- BiMo2O10 (space group P2_1/m, no. 11): r²SCAN+rVV10 and HSE06 (remark: has imaginary modes) ion-clamped dielectric constant 4.05, real part of the refractive index 2.01, optical anisotropy Δn 0.269, reflectivity below the band gap 0.113, electronic dipole polarizability 22.0 Å³ per formula unit, highest polar longitudinal optical phonon frequency 1083 cm⁻¹
- olivine-type GaYCaO4, temperature: 300 K: r2SCAN κ_L 9.7 W/mK, k_L (no isotope scattering) 9.9 W/mK, lattice thermal conductivity at a grain size of 100 nm 5.6 W/mK, lattice thermal diffusivity 4.2 mm²/s, heat capacity at constant volume (C_v) 2.33 MJ/(m³ K), anharmonic phonon line width in % of frequency (heat-capacity-weighted average) 1.5
- TbPS (space group Pnma, no. 62), temperature: 300 K: r2SCAN median v_g (heat carriers, lowest-κ direction) 1.9 km/s, median phonon scattering time for heat-carrying modes in the direction of poorest heat conduction 21 ps
- SnCrBiO6 (space group P4_2nm, no. 102): r²SCAN+U u_rms,∥c(O, 298 K) 0.064 Å, rms thermal displacement of O atoms normal to the c axis at 298 K 0.084 Å
- CrLaBaO4 (space group I4mm, no. 107): r²SCAN+U and HSE06 band center of the strongest IR absorption 383 cm⁻¹, I_IR of the strongest band 1482 km/mol, total IR intensity 6371 km/mol, highest polar longitudinal optical phonon frequency 679 cm⁻¹
- ordered Cd0.75Zn0.25S (space group P-43m, no. 215), holes: HSE06 + spin-orbit coupling largest ratio of power factor to scattering time at 300 K 17 ×10¹⁰ W/(m K² s), largest ratio of power factor to scattering time at 600 K 50 ×10¹⁰ W/(m K² s), largest ratio of power factor to scattering time at 900 K 84 ×10¹⁰ W/(m K² s)
- ordered In0.5Al0.5Cl2 (space group Pnma, no. 62): r²SCAN+rVV10 (remark: has imaginary modes; without LO-TO splitting) highest Γ-point phonon frequency 518 cm⁻¹
- Ga2ZnTeSe3 (space group P1, no. 1): r²SCAN+rVV10 and r²SCAN (remark: signs depend on the cell's orientation) piezoelectric constant d21 0.1 pC/N, piezoelectric constant d22 0.5 pC/N, piezoelectric constant d23 -0.4 pC/N, piezoelectric constant d24 0.1 pC/N, piezoelectric constant d25 -1.6 pC/N, piezoelectric constant d26 0.3 pC/N
- alpha-molybdenum disilicide: r2SCAN α_V/3 at 300 K 6.7 10⁻⁶/K, average linear thermal expansion coefficient between 300 and 1000 K 7.6 10⁻⁶/K, fully quasi-harmonic thermal expansion coefficient at 300 K 6.9 10⁻⁶/K, average Gruneisen parameter at 300 K 1.64, thermal pressure slope α_V·K_T at 300 K 4.3 MPa/K, ΔV_ZP/V_static 0.51 % of volume [measured: linear thermal expansion coefficient 8.12 10⁻⁶/K (C11b)]
- In2CuAsTe2 (space group I-4m2, no. 119): r²SCAN+rVV10 minimum Cu–Te interatomic distance 2.57 Å, minimum In–As interatomic distance 2.64 Å
- SnTa3 (space group Pm-3n, no. 223): PBEsol + spin-orbit coupling energy below which phonons contribute half of the electrical resistivity at 77 K 9.4 meV
- CaSrTeSe (space group R3m, no. 160): r²SCAN+rVV10 and r²SCAN band center of the strongest IR absorption 159 cm⁻¹, I_IR of the strongest band 554 km/mol, total IR intensity 925 km/mol, highest polar longitudinal optical phonon frequency 235 cm⁻¹